* NbAu2 in I4/mmm: HSE06 calculated band-gap energy 0.0 eV
* V2Pd2C(10-11) surface in R-3m, t_film = 4.9 Å: HSE12s calculated band-gap energy 0.0 eV